Computed values

Formula, Symmetry, System, Theory, Remark, Result
CaPdO3, P6322, "Na substituting for Ca, 1 in 6", r²SCAN, -, cell parameter a 5.440 Å; unit cell dimension c 5.315 Å; mean dopant-site bond length (CN = 6) 2.415 Å; relative change in volume per atom 0.016 %
As₃BGaIn, "Imm2, No. 44", "C_{As} (next to 2 B), 1 in 15", r²SCAN, -, cell parameter a 3.769 Å; length of lattice vector b 3.897 Å; unit cell dimension c 16.83 Å; mean dopant-site bond length (CN = 2) 1.581 Å; relative change in volume per atom -2.792 %
O₄Sn₃, "P2₁/c, No. 14", -, r2SCAN+D3(BJ), -, cell parameter a 8.158 Å; length of lattice vector b 4.850 Å; unit cell dimension c 5.755 Å; conventional unit cell angle β 94.82 °
Co₅PdPt₂, "Pmm2, No. 25", "Au_{Pt} (next to 6 Co, 4 Pd and 2 Pt), 1 in 8", PBEsol, -, cell parameter a 3.695 Å; length of lattice vector b 3.703 Å; unit cell dimension c 7.202 Å; mean dopant-site bond length (CN = 12) 2.686 Å; relative change in volume per atom 0.445 %
Ni₃PdTi₈, "P4/mmm, No. 123", -, PBEsol, -, cell parameter a 2.996 Å; unit cell dimension c 19.36 Å
AlMn, "Pm-3m, No. 221", "W_{Al}, 25% W", r²SCAN, "doubtful: the run may have ended in a false, metastable or unconverged electronic or spin state", cell parameter a 2.932 Å; mean dopant-site bond length (CN = 8) 2.539 Å; relative change in volume per atom -9.130 %
TiPt2SSe5, P3m1, -, r2SCAN+D3(BJ), -, cell parameter a 3.637 Å; unit cell dimension c 16.69 Å
La5Ni5Cu2, C2/m, -, r²SCAN, -, cell parameter a 14.57 Å; length of lattice vector b 3.888 Å; unit cell dimension c 11.24 Å